We ran r2SCAN+rVV10 on Cs4CaSn3Br12 in Im-3m and found that its formation enthalpy is -1.56 eV per atom.

We ran r2SCAN meta-GGA on Ca3Ni7Sn2 in R-3m and found that its plasma energy is 3.21 eV, its rms band velocity at the Fermi level is 3.70 ×10⁵ m/s, its product of electrical resistivity ρ and carrier mean free path λ is 18.8 ×10⁻¹⁶ Ω m², its lowest Drude plasma frequency is 1.98 eV, its maximum plasma energy ħω_p is 4.81 eV and its product of bulk resistivity and mean free path (ρ0λ) along the optimal axis is 8.89 ×10⁻¹⁶ Ω m².

When the lanthanum mercury sulfide La2HgS4 in C2/m is calculated with r2SCAN+rVV10, the average Bader volume of La is 21.2 Å3, the average Bader volume of Hg is 29.8 Å3 and the average Bader volume of S is 30.3 Å3.

We ran r2SCAN meta-GGA on the Sc-Zr-Ir compound ScZr2Ir in Immm and found that its ε2^inter(0.5 eV) is 51, its ε2^inter(0.75 eV) is 44, its ε2^inter(1 eV) is 29, its ε2^inter(1.25 eV) is 26, its ε2^inter(1.5 eV) is 25 and its ε2^inter(2 eV) is 24.